NiTl4 (Im-3m), at 2 GPa by PBEsol (remark: doubtful) → near-Fermi-level density of states (DOS, window half-width ≈ 0.2 eV) 0.566 states/eV per atom
MoTaS2Se2 (P-6m2), +4.5% shear strain between [11-20] and [1-100] by LDA → near-Fermi-level density of states (DOS, window half-width ≈ 0.2 eV) 0.444 states/eV per atom
ordered Ta0.6Nb0.4C (C2/m), +2% strain applied along the [010] axis by vdW-DF → near-Fermi-level density of states (DOS, window half-width ≈ 0.2 eV) 0.338 states/eV per atom
AlB2-type TiB2, P = 16 GPa by PBE → near-Fermi-level density of states (DOS, window half-width ≈ 0.2 eV) 0.123 states/eV per atom
PbPt6Si2 (P-62m) by PBE → near-Fermi-level density of states (DOS, window half-width ≈ 0.2 eV) 0.219 states/eV per atom
VN (Fm-3m), on the lattice of NbN by PBEsol → near-Fermi-level density of states (DOS, window half-width ≈ 0.2 eV) 1.238 states/eV per atom, spin polarisation near the Fermi level 51.89 %, largest local spin magnetic moment μ_spin 0.808 μ_B
VWN2 (Imm2) by PBE → near-Fermi-level density of states (DOS, window half-width ≈ 0.2 eV) 0.528 states/eV per atom, mean carrier speed at the Fermi energy 3.843 10⁵ m/s
Ta (Im-3m) by PBEsol → near-Fermi-level density of states (DOS, window half-width ≈ 0.2 eV) 1.303 states/eV per atom, mean carrier speed at the Fermi energy 6.131 10⁵ m/s, Voigt–Reuss–Hill shear modulus 69.64 GPa, E_Hill 188.0 GPa, C11 288.4 GPa, C12 169.6 GPa; vs measured: shear modulus 69.2 GPa (bcc), Young's modulus 186 GPa (wire), C11 267 GPa (bcc, single crystal, 298 K), C12 157.4 GPa (single crystal, 298 K)
fcc Cu, P = 1.5 GPa by BLYP → near-Fermi-level density of states (DOS, window half-width ≈ 0.2 eV) 0.292 states/eV per atom, mean carrier speed at the Fermi energy 11.47 10⁵ m/s
rock-salt LaS (Fm-3m), at 2 GPa by r2SCAN+D4 → near-Fermi-level density of states (DOS, window half-width ≈ 0.2 eV) 0.531 states/eV per atom, mean carrier speed at the Fermi energy 7.468 10⁵ m/s
fcc Pt by PBEsol → near-Fermi-level density of states (DOS, window half-width ≈ 0.2 eV) 1.888 states/eV per atom, mean carrier speed at the Fermi energy 4.074 10⁵ m/s
CrRe2 (P-3m1), +2.4% biaxial strain in (10-10), no Poisson relaxation by LDA → near-Fermi-level density of states (DOS, window half-width ≈ 0.2 eV) 1.121 states/eV per atom, elastic strain energy 37.32 meV per atom, direction-averaged in-plane stress σip (positive for tension) 17.49 GPa
W2NbCN2 (P-6m2) by AM05 → near-Fermi-level density of states (DOS, window half-width ≈ 0.2 eV) 0.289 states/eV per atom
ZrTaSe3Te (P3m1), lattice fixed to that of TaMoSe3Te by MS2 → near-Fermi-level density of states (DOS, window half-width ≈ 0.2 eV) 0.751 states/eV per atom
LiAgSe (P4/mmm) by WC → near-Fermi-level density of states (DOS, window half-width ≈ 0.2 eV) 0.180 states/eV per atom, mean carrier speed at the Fermi energy 4.932 10⁵ m/s
InGe (Pm-3m) by PBE → near-Fermi-level density of states (DOS, window half-width ≈ 0.2 eV) 0.506 states/eV per atom, mean carrier speed at the Fermi energy 12.02 10⁵ m/s